{"compound": "reaction Rh(CH2CHCHCH2)(Cp)* + O* → Rh(CH2CHCCH2)(Cp)* + OH* on Rh(111)", "method": "harmonic transition-state theory on rev-vdW-DF2", "remark": "this method missed its lab check on barriers", "log₁₀(k_1/s⁻¹), forward step, per site with θ = 1 for each adsorbed reactant, T = 200 °C": -2.5, "log₁₀(k_1/s⁻¹), forward step, per site with θ = 1 for each adsorbed reactant, T = 300 °C": 0.1, "log₁₀(k_1/s⁻¹), forward step, per site with θ = 1 for each adsorbed reactant, T = 400 °C": 1.9, "log10 of the backward rate constant in site⁻¹ s⁻¹ at 300 °C and unit coverages": -3.3}
{"compound": "reaction Ni(iPr-dad)* → Ni(CH3CH(CH3)NCHCHNC(CH3)CH3)* + H* on Ni(111)", "system": "iPr-dad: 1,4-diisopropyl-1,4-diazabutadiene", "method": "harmonic transition-state theory on RPBE//rev-vdW-DF2", "log10 k_f(200 °C) in s⁻¹": 5.9, "log10 k_f(300 °C) in s⁻¹": 7.1, "log10 k_f(400 °C) in s⁻¹": 8.0, "log10 of the backward rate constant in site⁻¹ s⁻¹ at 300 °C and unit coverages": 6.1}
{"compound": "the reaction CH3C(CH2)CH2* → tmm* + H* on Mo(111)", "system": "tmm: trimethylenemethane", "method": "harmonic transition-state theory on r2SCAN+rVV10//rev-vdW-DF2", "remark": "the same calculation in rev-vdW-DF2 missed its lab check on barriers", "log10 k_f(200 °C) in s⁻¹": 9.9, "log10 k_f(300 °C) in s⁻¹": 10.4, "log10 k_f(400 °C) in s⁻¹": 10.7, "log10 of the backward rate constant in site⁻¹ s⁻¹ at 300 °C and unit coverages": 5.0}
{"compound": "dissociation of adsorbed CCHCH2CHCCHCH2CO into adsorbed CCHCH2CHCCCH2CO and H on Ir(111)", "method": "harmonic transition-state theory on r2SCAN+rVV10//rev-vdW-DF2", "remark": "the same calculation in rev-vdW-DF2 missed its lab check on barriers", "log10 k_f(200 °C) in s⁻¹": 7.5, "log10 k_f(300 °C) in s⁻¹": 8.6, "log10 k_f(400 °C) in s⁻¹": 9.4, "log10 of the backward rate constant in site⁻¹ s⁻¹ at 300 °C and unit coverages": 6.6}
{"compound": "the reaction CH2CNHCH* → CH2CNHC* + H* on Co/Si-terminated CoSi(100)", "method": "harmonic transition-state theory on rev-vdW-DF2", "remark": "this method missed its lab check on barriers", "log10 k_f(200 °C) in s⁻¹": 5.2, "log10 k_f(300 °C) in s⁻¹": 6.5, "log10 k_f(400 °C) in s⁻¹": 7.5, "log10 of the backward rate constant in site⁻¹ s⁻¹ at 300 °C and unit coverages": 11.0}
{"compound": "reaction Ru(cyclo[C(CHCH3)CHCHCHCH])(EtCp)* → Ru(EtCp)* + cyclo[C(CHCH3)CHCHCHCH]* on Ru(0001)", "method": "harmonic transition-state theory on optB88-vdW//rev-vdW-DF2", "remark": "the same calculation in rev-vdW-DF2 missed its lab check on barriers", "log10 k_f(200 °C) in s⁻¹": 12.5, "log10 k_f(300 °C) in s⁻¹": 12.7, "log10 k_f(400 °C) in s⁻¹": 12.8, "log10 of the backward rate constant in site⁻¹ s⁻¹ at 300 °C and unit coverages": 3.7}
{"compound": "the reaction CH3N* → CH2N* + H* on Ru/Si-terminated CsCl-type RuSi(110)", "method": "harmonic transition-state theory on rev-vdW-DF2", "remark": "this method missed its lab check on barriers", "log10 k_f(200 °C) in s⁻¹": 4.8, "log10 k_f(300 °C) in s⁻¹": 6.2, "log10 k_f(400 °C) in s⁻¹": 7.2, "log10 of the backward rate constant in site⁻¹ s⁻¹ at 300 °C and unit coverages": 7.2}
{"compound": "CH3C(C)CH(ads) → CH2C(C)CH(ads) + H(ads) on ε-TaN(10-11) (N termination)", "method": "harmonic transition-state theory on RPBE//rev-vdW-DF2", "log10 k_f(200 °C) in s⁻¹": -2.2, "log10 k_f(300 °C) in s⁻¹": 0.3, "log10 k_f(400 °C) in s⁻¹": 2.0, "log10 of the backward rate constant in site⁻¹ s⁻¹ at 300 °C and unit coverages": 2.6}
{"compound": "the reaction P(CH3)3* → P(CH3)2* + CH3* on Al-terminated θ-CuAl2(001)", "method": "harmonic transition-state theory on optB88-vdW//rev-vdW-DF2", "remark": "the same calculation in rev-vdW-DF2 missed its lab check on barriers", "log10 k_f(200 °C) in s⁻¹": -3.3, "log10 k_f(300 °C) in s⁻¹": -0.4, "log10 k_f(400 °C) in s⁻¹": 1.7, "log10 of the backward rate constant in site⁻¹ s⁻¹ at 300 °C and unit coverages": -3.9, "common logarithm of the reaction probability per molecule striking the surface from the gas at 300 °C": -6.4}
{"compound": "elementary step CH3CCH* → CH3CC* + H* on the Si-terminated (011) surface of IrSi (axes b < a < c)", "method": "harmonic transition-state theory on rev-vdW-DF2", "remark": "this method missed its lab check on barriers", "log10 k_f(200 °C) in s⁻¹": 1.5, "log10 k_f(300 °C) in s⁻¹": 3.6, "log10 k_f(400 °C) in s⁻¹": 5.0, "log10 of the backward rate constant in site⁻¹ s⁻¹ at 300 °C and unit coverages": 6.6, "common logarithm of the reaction probability per molecule striking the surface from the gas at 300 °C": 0.0}
{"compound": "Ni(CH3N(CH3)CH2CHN(CH3)CH3)Cl2(ad) → NiCl2(ad) + CH3N(CH3)CH2CHN(CH3)CH3(ad) on NiSi2(111) (Si-terminated)", "method": "harmonic transition-state theory on RPBE//rev-vdW-DF2", "remark": "the path may rise further; only an estimate, as no saddle converged", "log10 k_f(200 °C) in s⁻¹": 12.3, "log10 k_f(300 °C) in s⁻¹": 12.3, "log10 k_f(400 °C) in s⁻¹": 12.3, "log10 of the backward rate constant in site⁻¹ s⁻¹ at 300 °C and unit coverages": -2.5}
{"compound": "surface dissociation step CH3CH(CH3)NC(CH3)NC(CH2)CH3* + * → CH3CH(CH3)NC(CH3)NC(CH)CH3* + H* on Al/Ni-terminated NiAl(110)", "method": "harmonic transition-state theory on rev-vdW-DF2", "remark": "this method missed its lab check on barriers", "log10 k_f(200 °C) in s⁻¹": 6.9, "log10 k_f(300 °C) in s⁻¹": 8.1, "log10 k_f(400 °C) in s⁻¹": 9.0, "log10 of the backward rate constant in site⁻¹ s⁻¹ at 300 °C and unit coverages": 5.8}
{"compound": "reaction SiH3OCH(CH2N(CH3)2)(CH3)* → SiH2OCH(CH2N(CH3)2)(CH3)* + H* on Ni/Si-terminated NiSi(010) (axes b < a < c)", "method": "harmonic transition-state theory on rev-vdW-DF2", "remark": "this method missed its lab check on barriers; it probably has a faster way to split", "log10 k_f(200 °C) in s⁻¹": 12.9, "log10 k_f(300 °C) in s⁻¹": 13.0, "log10 k_f(400 °C) in s⁻¹": 13.0, "log10 of the backward rate constant in site⁻¹ s⁻¹ at 300 °C and unit coverages": 6.4, "common logarithm of the reaction probability per molecule striking the surface from the gas at 300 °C": 0.0}
{"compound": "the reaction Al(N(CH3)2)3Br* → Al(N(CH3)2)2Br* + N(CH3)2* on Al/Sc-terminated Al3Sc(111)", "method": "harmonic transition-state theory on rev-vdW-DF2", "remark": "this method missed its lab check on barriers", "log10 k_f(200 °C) in s⁻¹": 7.5, "log10 k_f(300 °C) in s⁻¹": 8.6, "log10 k_f(400 °C) in s⁻¹": 9.3, "log10 of the backward rate constant in site⁻¹ s⁻¹ at 300 °C and unit coverages": 6.0}
{"compound": "Al(N(CH3)2)(CH3)(ad) dissociation to Al(N(CH3)2)(ad) + CH3(ad) over Al3Ta(110) with Al termination", "method": "harmonic transition-state theory on RPBE//rev-vdW-DF2", "log10 k_f(200 °C) in s⁻¹": 0.6, "log10 k_f(300 °C) in s⁻¹": 2.6, "log10 k_f(400 °C) in s⁻¹": 4.0, "log10 of the backward rate constant in site⁻¹ s⁻¹ at 300 °C and unit coverages": 9.3}
{"compound": "C6* (chain) → 2 CCC* on Si-terminated Mo3Si(110)", "system": "chain-C6: a chain of bare carbon atoms", "method": "harmonic transition-state theory on rev-vdW-DF2", "remark": "this method missed its lab check on barriers; a much lower path may exist", "log10 k_f(200 °C) in s⁻¹": -8.5, "log10 k_f(300 °C) in s⁻¹": -4.5, "log10 k_f(400 °C) in s⁻¹": -1.7, "log10 of the backward rate constant in site⁻¹ s⁻¹ at 300 °C and unit coverages": 2.1}